Computed values

ωB97X-D3(BJ) gives gaseous Zn(CH2tBu)Cl⁻ (doublet, anion of: chloro(neopentyl)zinc) a zero-point energy of 4.063 eV. r²SCAN+rVV10 gives a free-standing (101) film of 8 cation layers cut from polar orthorhombic (Pca21) ZrO2 (polar axis c, with 1 × (OH⁻ added on the positive face and H⁺ added on the negative face) per 37 Å² cell) (remark: not checked against measurements) a surface energy (mean of both faces, relative to the crystal and free H2O at 0 K) of 1.40 J/m2, an energy relative to the bulk monoclinic (P21/c) phase and free H2O at 0 K of 439.1 meV per cation, an energy of the crystal that it was cut from relative to the bulk monoclinic (P21/c) phase of 34.8 meV per cation and an energy change from the bare film (per pair of charges put on the faces, taking up H2O, negative if favorable) of -3.451 eV.